Computed values

When ordered Hf0.25Zr0.75Si [Pmmm] (at the lattice parameters of HfTi3Si4) is calculated with PBEsol, the nearest-neighbor distance averaged over all atoms is 2.637 Å and the ⟨d⟩ from the Zr site to its 12 NNs is 2.772 Å. When Ni6AuCu2Sn3 [Immm] (+2% biaxial strain in the (100) plane, other dimensions held) is calculated with PBEsol, the nearest-neighbor distance averaged over all atoms is 2.582 Å, the d_min(Cu–first shell) is 2.589 Å and the longest Cu–X distance (X = first-shell neighbor) is 2.883 Å.